First-principles data

| formula | system | method | remark | result |
|---|---|---|---|---|
| β-Ga2O3 (C2/m) with F on 1.11% of the O sites (6.3×10²⁰ cm⁻³) | periodic array of neutral dopants, site beside 3 Ga (1 of them tetrahedral), at the undoped r2SCAN lattice, site symmetry m, no spin-orbit coupling | LAK on r²SCAN geometries | the same calculation in HSE06 missed its lab check; another form is close in energy, and other methods may prefer it | Fermi level above the valence band edge 4.019 eV; rise of the absorption edge 0.783 eV; optical effective mass of the electrons 0.393 m_e; unscreened plasma energy 1.49 eV |
| GaAs (F-43m) with Sn on 3.12% of the Ga sites (6.9×10²⁰ cm⁻³) | periodic array of neutral dopants, at the undoped r2SCAN lattice, no spin-orbit coupling | LAK on r²SCAN geometries | the same calculation in HSE06 missed its lab check; the sampled k-points may miss some valleys | Fermi level above the valence band edge 1.930 eV; rise of the absorption edge 0.567 eV; optical effective mass of the electrons 0.221 m_e; unscreened plasma energy 2.07 eV |
| ZnO (P63mc) with Y on 2.78% of the Zn sites (1.2×10²¹ cm⁻³) | periodic array of neutral dopants, at the undoped r2SCAN lattice, no spin-orbit coupling | TASK on r²SCAN geometries | the same calculation in HSE06 missed its lab check | Fermi level above the valence band edge 3.189 eV; rise of the absorption edge 1.262 eV; optical effective mass of the electrons 0.460 m_e; unscreened plasma energy 1.88 eV |
| In-site-doped In<sub>2</sub>O<sub>3</sub> (Ia-3) with [Si]/([Si] + [In]) = 3.12% (9.5×10²⁰ cm⁻³) | periodic array of neutral dopants, site beside 6 O, at the undoped r2SCAN lattice, site symmetry -3, no spin-orbit coupling | LAK on r²SCAN geometries | the same calculation in HSE06 missed its lab check; another form is close in energy, and other methods may prefer it | Fermi level above the valence band edge 2.992 eV; rise of the absorption edge 1.090 eV; optical effective mass of the electrons 0.400 m_e; unscreened plasma energy 1.81 eV |
| GaAs (F-43m) with 6.25% of the Ga atoms replaced by Sn (1.4×10²¹ cm⁻³) | periodic array of neutral dopants, at the undoped r2SCAN lattice, no spin-orbit coupling | LAK on r²SCAN geometries | the same calculation in HSE06 missed its lab check; the Fermi level is uncertain; the sampled k-points may miss some valleys | Fermi level above the valence band edge 2.002 eV; rise of the absorption edge 0.655 eV |
| Fd-3m Ge_(1−x)Sb_x with x = 1.85% (8.1×10²⁰ substitutional Sb atoms per cm³) | periodic array of neutral dopants, at the undoped r2SCAN lattice, no spin-orbit coupling, conduction band edge taken at L | TASK on r²SCAN geometries | the same calculation in HSE06 missed its lab check; the sampled k-points may miss some valleys | Fermi level above the valence band edge 1.219 eV; rise of the absorption edge 0.560 eV; optical effective mass of the electrons 0.171 m_e; unscreened plasma energy 2.56 eV |
| 4H-SiC (P63mc) doped with 7.6×10²⁰ cm⁻³ As (1.56% of the C sublattice) | periodic array of neutral dopants, site beside 4 Si (hexagonal), at the undoped r2SCAN lattice, site symmetry 3m, no spin-orbit coupling | LAK on r²SCAN geometries | the same calculation in HSE06 missed its lab check; another form is close in energy, and other methods may prefer it; the Fermi level is uncertain | Fermi level above the valence band edge 3.169 eV |
| heavily doped InGaZnO<sub>4</sub> (R3m) in which 3.1×10²¹ hafnium atoms per cm³ replace 25% of the gallium atoms | crystal with Ga and Zn in separate layers, periodic array of neutral dopants, at the undoped r2SCAN lattice, no spin-orbit coupling | LAK on r²SCAN geometries | the same calculation in HSE06 missed its lab check; the Fermi level is uncertain | Fermi level above the valence band edge 4.078 eV; rise of the absorption edge 2.105 eV |
| O-site-doped In<sub>2</sub>O<sub>3</sub> (Ia-3) with [F]/([F] + [O]) = 2.08% (9.5×10²⁰ cm⁻³) | periodic array of neutral dopants, at the undoped r2SCAN lattice, no spin-orbit coupling | LAK on r²SCAN geometries | the same calculation in HSE06 missed its lab check | Fermi level above the valence band edge 3.031 eV; rise of the absorption edge 1.130 eV; optical effective mass of the electrons 0.394 m_e; unscreened plasma energy 1.83 eV |
| S-doped GaAs (F-43m, 8.1×10²⁰ cm⁻³, 3.7% of As sites substituted) | periodic array of neutral dopants, at the undoped r2SCAN lattice, no spin-orbit coupling | r2SCAN | the same calculation in HSE06 missed its lab check; the Fermi level is uncertain; the sampled k-points may miss some valleys | Fermi level above the valence band edge 1.700 eV; rise of the absorption edge 0.818 eV |
| Zn-site-doped InGaZnO<sub>4</sub> (R3m, Hf/(Hf + Zn) = 6.25 at.%, N_Hf = 7.7×10²⁰ cm⁻³) | crystal with Ga and Zn in separate layers, periodic array of neutral dopants, at the undoped r2SCAN lattice, no spin-orbit coupling | LAK on r²SCAN geometries | the same calculation in HSE06 missed its lab check | Fermi level above the valence band edge 3.398 eV; rise of the absorption edge 1.443 eV; optical effective mass of the electrons 0.499 m_e; unscreened plasma energy 2.06 eV |
| ZnO (P63mc) with In on 2.08% of the Zn sites (8.8×10²⁰ cm⁻³) | periodic array of neutral dopants, at the undoped r2SCAN lattice, no spin-orbit coupling | r2SCAN | the same calculation in HSE06 missed its lab check | Fermi level above the valence band edge 2.173 eV; rise of the absorption edge 1.057 eV; optical effective mass of the electrons 0.444 m_e; unscreened plasma energy 1.65 eV |